Simulation summary

crystal & space group & system & functional & remark & result \\
\hline
TaNbMo2C2 & P3m1 & W substituting for Ta, 1 in 4 & HSE12s & - & density of states within about 0.4 eV of the Fermi level 0.315 states/eV per atom \\
Hf2Al2Si2C5 & R3m & Pb substituting for Al (3-fold site), 1 in 8 & HISS & - & density of states within about 0.4 eV of the Fermi level 0.131 states/eV per atom \\
Ti4InN2S & P-6m2 & Tl substituting for In, 1 in 4 & r2SCAN & - & density of states within about 0.4 eV of the Fermi level 0.489 states/eV per atom \\
Mo2Ru2CN & Pm & neutral Ru-on-Mo antisite (next to 2 C and 1 N), 36-atom cell & r2SCAN & - & density of states within about 0.4 eV of the Fermi level 0.601 states/eV per atom \\
CrWN2 & Cm & cobalt at the chromium position (Co_Cr), 1 in every 8 substituted & PBEsol & - & density of states within about 0.4 eV of the Fermi level 0.433 states/eV per atom; spin polarisation near the Fermi level 4.92 %; net spin moment of the cell 1.098 μB; largest spin moment on one atom 2.139 μB \\
Mn2Co21B6 & Fm-3m & gallium at the boron position (Ga_B), 1 in every 6 substituted & BEEF-vdW & - & density of states within about 0.4 eV of the Fermi level 1.173 states/eV per atom; spin polarisation near the Fermi level -44.50 %; net spin moment of the cell 30.89 μB; largest spin moment on one atom 3.203 μB \\
Pd4Ni2Ge2Si & Amm2 & gold at the palladium position (Au_Pd) (site 1 of 3), 1 in every 16 substituted & r2SCAN-L & - & density of states within about 0.4 eV of the Fermi level 0.254 states/eV per atom \\
MoFe4 & I4/m & - & r2SCAN & doubtful & density of states within about 0.4 eV of the Fermi level 0.559 states/eV per atom; spin polarisation near the Fermi level 1.09 %; largest spin moment on one atom 2.446 μB \\
Ti2NbCo3 & Imma & neutral Co-on-Ti antisite (12-fold site), 24-atom cell & r2SCAN+rVV10 & - & density of states within about 0.4 eV of the Fermi level 0.683 states/eV per atom; spin polarisation near the Fermi level 9.84 %; net spin moment of the cell 11.05 μB; largest spin moment on one atom 1.665 μB \\
Ca2Rh3As & R-3m & - & PBEsol & - & density of states within about 0.4 eV of the Fermi level 0.551 states/eV per atom \\
Sr2Ag3AlSn4 & C222 & - & r2SCAN & - & density of states within about 0.4 eV of the Fermi level 0.240 states/eV per atom \\
SrMgZnGa2 & I-4m2 & germanium at the gallium position (Ge_Ga), 1 in every 10 substituted & r2SCAN & - & density of states within about 0.4 eV of the Fermi level 0.355 states/eV per atom \\
TaSi2C3 & Cmc21 & - & WC & - & density of states within about 0.4 eV of the Fermi level 0.265 states/eV per atom \\
VTa2NbC4 & R3m & neutral niobium-site vacancy (v_Nb), 32-atom supercell & AM05 & - & density of states within about 0.4 eV of the Fermi level 0.356 states/eV per atom \\
Y3Cu2Au & P4/mmm & - & r2SCAN & - & density of states within about 0.4 eV of the Fermi level 0.611 states/eV per atom; Young's modulus (Hill average) 88.31 GPa; elastic constant C11 119.6 GPa; elastic constant C12 59.75 GPa; elastic constant C13 59.71 GPa; elastic constant C33 126.2 GPa \\
GeSi7 & R-3m & Sb substituting for Si (next to 6 Si), 1 in 28 & BLYP & - & density of states within about 0.4 eV of the Fermi level 0.460 states/eV per atom \\
Au3In3BiSb2 & P3m1 & Ga substituting for Au (next to 4 In and 4 Sb), 1 in 12 & optB88-vdW & doubtful & density of states within about 0.4 eV of the Fermi level 0.393 states/eV per atom \\
Ti7Cu3Al4 & P4mm & niobium at the titanium position (Nb_Ti) (site 3 of 7), 7.14% Nb substitution & PBEsol & - & density of states within about 0.4 eV of the Fermi level 0.928 states/eV per atom \\
La2AsSe & Pmmn & neutral arsenic-site vacancy (V_As), 32-atom supercell & HSE06 & - & density of states within about 0.4 eV of the Fermi level 0.367 states/eV per atom \\
ScFe4Ga & F-43m & - & HSE06 & - & density of states within about 0.4 eV of the Fermi level 0.372 states/eV per atom; spin polarisation near the Fermi level -15.88 %; largest spin moment on one atom 2.982 μB \\
NpOSe & P4/nmm & neutral oxygen-site vacancy (V_O), 24-atom supercell & PBEsol+U & - & density of states within about 0.4 eV of the Fermi level 0.275 states/eV per atom; spin polarisation near the Fermi level 58.74 %; net spin moment of the cell 26.1 μB; largest spin moment on one atom 3.073 μB \\
Ta13Mo3 & Amm2 & neutral molybdenum-site vacancy (V_Mo) (next to 1 Mo and 7 Ta), 32-atom supercell & PBEsol & - & density of states within about 0.4 eV of the Fermi level 1.119 states/eV per atom \\
Nb18AlB35 & R3m & - & r2SCAN & - & density of states within about 0.4 eV of the Fermi level 0.331 states/eV per atom \\
Au6Ag15Zn11Ni & Cm & - & vdW-DF2 & - & density of states within about 0.4 eV of the Fermi level 0.293 states/eV per atom \\
Ta4ZnGaC2 & P-6m2 & Sn substituting for Ga, 1 in 4 & PBEsol & - & density of states within about 0.4 eV of the Fermi level 0.381 states/eV per atom \\
manganese(II) nitride & P4/mmm & titanium at the manganese position (Ti_Mn) (5-fold site), 1 in every 24 substituted & r2SCAN+rVV10 & - & density of states within about 0.4 eV of the Fermi level 0.351 states/eV per atom; spin polarisation near the Fermi level -7.99 %; net spin moment of the cell 3.11 μB; largest spin moment on one atom 3.575 μB \\
MgCu2Zn10 & P-1 & neutral Zn vacancy (14-fold site), 26-atom cell & PBEsol & - & density of states within about 0.4 eV of the Fermi level 0.283 states/eV per atom \\
Hf2GaC & R3m & neutral Hf vacancy (site 2 of 2), 28-atom cell & LDA & - & density of states within about 0.4 eV of the Fermi level 0.450 states/eV per atom \\
Ti4V2C3N3 & P4mm & - & HSE06 & - & density of states within about 0.4 eV of the Fermi level 0.313 states/eV per atom \\
Pd3Au2Al & C2/m & neutral aluminum-site vacancy (V_Al), 36-atom supercell & BLYP & - & density of states within about 0.4 eV of the Fermi level 0.298 states/eV per atom \\
Pt2Pd3Cu & P4/mmm & neutral nitrogen at an interstitial site (N_i), 54-atom supercell & r2SCAN+rVV10 & - & density of states within about 0.4 eV of the Fermi level 1.168 states/eV per atom \\
Ca5Zn3 & Fmmm & nickel at the zinc position (Ni_Zn) (8-fold site), 1 in every 12 substituted & r2SCAN+rVV10 & - & density of states within about 0.4 eV of the Fermi level 0.780 states/eV per atom \\